Computed values

ordered In₀.₂₅Al₀.₇₅P (P-43m, #215), Cr-on-In substitution, ordered alloy / r2SCAN / Bader charge of the Cr atom (defect charge +1) 1.14 e / Bader charge of the Cr atom (defect charge 0) 1.13 e / Bader charge of the Cr atom (defect charge -1) 1.02 e / Bader charge of the Cr atom (defect charge -2) 0.83 e
ordered PbZr₀.₅Ti₀.₅O₃ (R3m, #160), Cr interstitial / r2SCAN / Bader charge of the Cr atom (defect charge +1) 1.31 e